Computed values

TlTiTe2 (P-3m1), double counting: fixed, kelvin: 600 by PBEsol+DMFT at 600 K with a fixed double counting, paramagnetic -> gap in the paramagnetic DMFT spectral function 0.0 eV, DMFT mass enhancement 1.50, γ$_{DMFT}$ per f.u. 12.0 mJ/(mol K²), maximum single-axis long-lived local moment of the paramagnetic phase from DMFT 0.50 μB, maximum root-mean-square z component of the instantaneous local moment in DMFT 1.65 μB